Simulation summary

We ran PBEsol on MgHg5Te6 (space group P3m1) (+1.5% uniaxial strain along [11-20], other dimensions held) and found that its ΔE vs. the undeformed cell is 1.336 meV per atom and its uniaxial stress (tension positive) is 0.849 GPa.
When monoclinic In6AgCuNi4 (space group P2/m) (uniaxial [100] strain of +2.4%) is calculated with PET-MAD-S 1.6 (machine-learned potential), the ΔE vs. the undeformed cell is 3.570 meV per atom and the uniaxial stress (tension positive) is 2.543 GPa.
We ran PBEsol on monoclinic SnZnAg2S3Te (space group Cm) (+1.5% shear deformation between [100] and [010]) and found that its ΔE vs. the undeformed cell is 0.145 meV per atom and its shear component of the stress tensor is 0.130 GPa.
When tetragonal Rh2Sr2GeSi (space group P4mm) ((001) in-plane biaxial strain of -3%) is calculated with PBEsol (remark: doubtful), the ΔE vs. the undeformed cell is 17.91 meV per atom.
We ran r2SCAN+rVV10 on Cd3STe2 (space group Imm2) (-3% biaxial strain in the (001) plane) and found that its ΔE vs. the undeformed cell is 7.990 meV per atom and its average of the two in-plane principal stresses (tension taken as positive) is -1.332 GPa.
We ran PET-OMat-S (machine-learned potential) on tetragonal Pt6IrMn (space group I4/mmm) ((001) in-plane biaxial strain of +2.4%) and found that its ΔE vs. the undeformed cell is 11.88 meV per atom and its average of the two in-plane principal stresses (tension taken as positive) is 5.087 GPa.
When cubic tin(II) telluride (uniaxial [001] strain of -2.4%) is calculated with r2SCAN, the ΔE vs. the undeformed cell is 8.178 meV per atom and the uniaxial stress (tension positive) is -3.420 GPa.
When Mn3N2 (space group I4/mmm) (+2% biaxial strain in the (001) plane) is calculated with PET-OMat-S (machine-learned potential) (remark: not the ground state), the ΔE vs. the undeformed cell is 7.645 meV per atom and the average of the two in-plane principal stresses (tension taken as positive) is 5.344 GPa.
When tetragonal platinum(II) sulfide ((001) in-plane biaxial strain of +1.5%) is calculated with WC, the ΔE vs. the undeformed cell is 3.842 meV per atom and the average of the two in-plane principal stresses (tension taken as positive) is 2.300 GPa.
When monoclinic Al2Se3S2 (space group Cm) (uniaxial [010] strain of +1%) is calculated with PBEsol, the ΔE vs. the undeformed cell is 0.619 meV per atom and the uniaxial stress (tension positive) is 1.024 GPa.
When tetragonal Sn2Cu4Sr (space group I4/mcm) ((001) in-plane biaxial strain of +2.4%) is calculated with PBEsol (remark: doubtful), the ΔE vs. the undeformed cell is 8.789 meV per atom.
When TiIr (space group P4/mmm) (-0.8% uniaxial strain along [001]) is calculated with r2SCAN (remark: doubtful), the ΔE vs. the undeformed cell is 0.876 meV per atom.
We ran PET-OMat-S+D3(BJ) (machine-learned potential) on monoclinic tantalum diarsenide (TaAs2) (space group C2/m) (biaxially strained by +2% in the (001) plane, cell otherwise fixed) and found that its ΔE vs. the undeformed cell is 14.44 meV per atom and its average of the two in-plane principal stresses (tension taken as positive) is 6.130 GPa.
When Ga2PAs (space group Cm) (+2% biaxial strain in the (010) plane) is calculated with LDA, the ΔE vs. the undeformed cell is 9.118 meV per atom and the average of the two in-plane principal stresses (tension taken as positive) is 3.381 GPa.
When orthorhombic HgCdSeTe (space group Pmm2) ((010) in-plane biaxial strain of +1%) is calculated with r2SCAN, the ΔE vs. the undeformed cell is 1.229 meV per atom and the average of the two in-plane principal stresses (tension taken as positive) is 0.667 GPa.
We ran PBEsol on tetragonal SnCdAg2Te4 (space group I-42m) (uniaxial [001] strain of -1%) and found that its ΔE vs. the undeformed cell is 0.246 meV per atom and its uniaxial stress (tension positive) is -0.228 GPa.
When Ti4NiAg (space group P4/mmm) (-2% biaxial strain in the (110) plane) is calculated with EAM (force field), the ΔE vs. the undeformed cell is 6.156 meV per atom and the average of the two in-plane principal stresses (tension taken as positive) is -3.145 GPa.
We ran SG4 on monoclinic CdSn5Te6 (space group C2/m) (uniaxial [010] strain of +2%) and found that its ΔE vs. the undeformed cell is 1.540 meV per atom and its uniaxial stress (tension positive) is 0.830 GPa.
When trigonal Bi4As2Se3 (space group P-3m1) (uniaxial [1-100] strain of -0.75%) is calculated with r2SCAN+D3(BJ), the ΔE vs. the undeformed cell is 0.409 meV per atom and the uniaxial stress (tension positive) is -0.605 GPa.
We ran PBEsol on phi-In2Ag (uniaxial [001] strain of -1.5%) (remark: doubtful: the k-mesh, or the interpolation on it, may be too coarse) and found that its ΔE vs. the undeformed cell is 1.187 meV per atom and its uniaxial stress (tension positive) is -0.647 GPa.
When cubic bismuth iridate (Bi2Ir2O7) (space group Fd-3m) ((111) in-plane biaxial strain of -1.5%) is calculated with PET-OMAD-S (machine-learned potential), the ΔE vs. the undeformed cell is 6.061 meV per atom and the average of the two in-plane principal stresses (tension taken as positive) is -5.276 GPa.
When cubic Ir7Cu (space group Fm-3m) ((001) in-plane biaxial strain of -3%) is calculated with HSE06, the ΔE vs. the undeformed cell is 50.72 meV per atom and the average of the two in-plane principal stresses (tension taken as positive) is -20.11 GPa.
When TiCoSi (space group P-62m) (-3% biaxial strain in the (10-10) plane) is calculated with MACE-MPA-0 (machine-learned potential), the ΔE vs. the undeformed cell is 23.00 meV per atom and the average of the two in-plane principal stresses (tension taken as positive) is -10.02 GPa.
When cubic PoSe3 (space group Im-3m) ((001) in-plane biaxial strain of +2.25%) is calculated with r2SCAN (remark: doubtful), the ΔE vs. the undeformed cell is 9.826 meV per atom.
When monoclinic Al3GaAs2P2 (space group Pm) (uniaxial [010] strain of -1.5%) is calculated with r2SCAN, the ΔE vs. the undeformed cell is 1.992 meV per atom and the uniaxial stress (tension positive) is -1.988 GPa.
When monoclinic Mo2W2S2Te5Se (space group Cm) ((001) in-plane biaxial strain of -1.5%) is calculated with CHGNet 0.3.0+D3(BJ) (machine-learned potential), the ΔE vs. the undeformed cell is 3.704 meV per atom and the average of the two in-plane principal stresses (tension taken as positive) is -1.855 GPa.
When cubic Cs6TeSO8F2 (space group F-43m) ((111) in-plane biaxial strain of -3%) is calculated with PBEsol, the ΔE vs. the undeformed cell is 7.598 meV per atom and the average of the two in-plane principal stresses (tension taken as positive) is -1.494 GPa.
When tetragonal Ag2LaO4 (space group I4_1/a) ((001) in-plane biaxial strain of -1.5%) is calculated with SG4, the ΔE vs. the undeformed cell is 3.442 meV per atom and the average of the two in-plane principal stresses (tension taken as positive) is -2.523 GPa.
When orthorhombic Ni6PdIr2Fe3 (space group Pmm2) ((001) in-plane biaxial strain of +1.2%) is calculated with SevenNet-l3i5 (machine-learned potential), the ΔE vs. the undeformed cell is 2.398 meV per atom and the average of the two in-plane principal stresses (tension taken as positive) is 2.578 GPa.
When tetragonal InZn2Pd3 (space group P4/mmm) (ε = -3.6% along [100], all other strain components zero) is calculated with PET-MAD-S 1.6 (machine-learned potential), the ΔE vs. the undeformed cell is 9.830 meV per atom and the uniaxial stress (tension positive) is -6.171 GPa.
When monoclinic CdMg2GeS4 (space group Cm) ((001) in-plane biaxial strain of +2%) is calculated with r2SCAN+rVV10, the ΔE vs. the undeformed cell is 6.992 meV per atom and the average of the two in-plane principal stresses (tension taken as positive) is 2.925 GPa.
We ran CHGNet 0.3.0+D3(BJ) (machine-learned potential) on TiSHCl (space group R3m) (-0.8% biaxial strain in the (0001) plane) and found that its ΔE vs. the undeformed cell is 1.051 meV per atom and its average of the two in-plane principal stresses (tension taken as positive) is -1.357 GPa.